Simulation summary

(OH)_Te in free-standing monolayer 2H-MoTe₂ by r2SCAN+rVV10 (remark: such values missed their lab check) → (2-/-) level relative to the valence band maximum 1.78 eV, (2-/-) level's depth below the conduction band minimum -0.61 eV, ε(-1/-2) vs. vacuum -3.29 eV
wurtzite BeO in P6₃mc, Mo-for-Be substitution by r2SCAN with HSE06 band edges (remark: not converged with the cell's size; less sure for a partly filled d or f shell; an unsure finite-size correction; a charge may not be stable; the host's gap may be too narrow) → (4-/3-) level relative to the valence band maximum 8.82 eV, (4-/3-) level's depth below the conduction band minimum 0.75 eV
ordered Sc₀.₁₂₅Al₀.₈₇₅N in Cm, B in an interstitial position, alloy with ordered site occupancies by r2SCAN with HSE06 band edges (remark: a lower state may be missing; an unsure finite-size correction; the host's gap may be too narrow) → (2+/3+) level relative to the valence band maximum 2.45 eV, (2+/3+) level's depth below the conduction band minimum 2.90 eV
hexagonal La2O3 in P-3m1, interstitial Ru by r2SCAN with HSE06 band edges (remark: a lower state may be missing; less sure for a partly filled d or f shell; r2SCAN misplaces the host's 4f levels; the host's gap may be too narrow) → (2+/3+) level relative to the valence band maximum 1.69 eV, (2+/3+) level's depth below the conduction band minimum 3.60 eV, (+/2+) level relative to the valence band maximum 3.39 eV, (+/2+) level's depth below the conduction band minimum 1.90 eV, (0/+) level relative to the valence band maximum 3.83 eV, (0/+) level's depth below the conduction band minimum 1.45 eV
single I atom adsorbed on a suspended 2H-MoS₂ monolayer by r2SCAN+rVV10+SOC (remark: such values missed their lab check) → (0/+) level relative to the valence band maximum 0.06 eV, (0/+) level's depth below the conduction band minimum 1.67 eV, ε(+1/0) vs. vacuum -6.06 eV, (-/0) level relative to the valence band maximum 1.43 eV, (-/0) level's depth below the conduction band minimum 0.30 eV, ε(0/-1) vs. vacuum -4.70 eV
sapphire (Al₂O₃), Fe-for-Al substitution, overall spin moment 3 μB when the defect charge is +2, 2 μB when it is +1 by HISS (remark: this method missed its lab check) → (+/2+) level relative to the valence band maximum 0.62 eV, (+/2+) level's depth below the conduction band minimum 8.82 eV
ordered Ge₀.₂₅Si₀.₇₅ in P-4m2, Li-for-Ge substitution, alloy with ordered site occupancies by DD-RSH-CAM (remark: this method missed its lab check) → (0/+) level relative to the valence band maximum 0.12 eV, (0/+) level's depth below the conduction band minimum 0.77 eV, (-/0) level relative to the valence band maximum 0.47 eV, (-/0) level's depth below the conduction band minimum 0.42 eV
freestanding 1T-PtSe₂ monolayer with one Hf adatom by HSE06 (remark: depends on the cell's size; the same atoms are lower as another defect; such values missed their lab check) → (-/0) level relative to the valence band maximum 1.78 eV, (-/0) level's depth below the conduction band minimum 0.20 eV, ε(0/-1) vs. vacuum -4.35 eV
alpha-quartz SiO2 in P3221, interstitial Cu, net spin 1 μB at charge +2 and 0 μB at charge +1, in a metastable form at charge +1 by HSE06 → (+/2+) level relative to the valence band maximum 1.44 eV, (+/2+) level's depth below the conduction band minimum 6.39 eV
zinc-blende AlAs in F-43m, F on As's site by DD-RSH-CAM → (0/2+) level relative to the valence band maximum 0.91 eV, (0/2+) level's depth below the conduction band minimum 1.32 eV
rutile (TiO₂), N-for-O substitution by r2SCAN with HSE06 band edges (remark: an unsure finite-size correction; the host's gap is unsure; this method missed its lab check) → (4+/5+) level relative to the valence band maximum 0.98 eV, (4+/5+) level's depth below the conduction band minimum 2.40 eV
corundum-type Ga₂O₃, Gd-for-Ga substitution by DD-RSH-CAM (remark: the carriers may be the host's own; a charge may not be stable; the host's gap may be too wide; 4f levels left out) → (+/2+) level relative to the valence band maximum 1.07 eV, (+/2+) level's depth below the conduction band minimum 4.83 eV
AlN, Se-for-N substitution by DD-RSH-CAM (remark: a less sure level; may be too shallow; this method missed its lab check) → (0/+) level relative to the valence band maximum 5.86 eV, (0/+) level's depth below the conduction band minimum 0.54 eV
monolayer 1T-ZrSe₂ (free-standing) containing O₂_Se by dielectric-dependent range-separated hybrid r2SCAN (remark: the defect holds the carrier little better than the perfect sheet does; the same atoms are lower as another defect; such values missed their lab check) → (0/2+) level relative to the valence band maximum -0.21 eV, (0/2+) level's depth below the conduction band minimum 2.03 eV, ε(+2/0) vs. vacuum -6.70 eV
B₄C in Cm, Mo in an interstitial position by G₀W₀@r2SCAN + r2SCAN relaxation energies (remark: a lower state may be missing; less sure for a partly filled d or f shell; a charge may not be stable; the host's gap may be too narrow; not converged with the cell's size; not checked against measurements) → (0/+) level relative to the valence band maximum 1.56 eV
S_ad on free-standing puckered single-layer SnS by dielectric-dependent range-separated hybrid r2SCAN (remark: an unsure charge correction; such values missed their lab check) → (0/2+) level relative to the valence band maximum 0.51 eV, (0/2+) level's depth below the conduction band minimum 2.57 eV, ε(+2/0) vs. vacuum -5.16 eV